crystal	space group	functional	remark	result	experiment
CdRhNiTl	F-43m	MACE-MPA-0 (machine-learned potential)	-	volume 16.7 Å³ per atom	-
Mn3GaN	P4/mmm, no. 123	HSE06 hybrid DFT	not the ground state	density of states within about 0.4 eV of the Fermi level 0.326 states/eV per atom; largest spin moment on one atom 3.859 μB	Mn3GaN (cubic, Pm-3m): ordered moment 2.34 μB (for Mn, 4.2 K)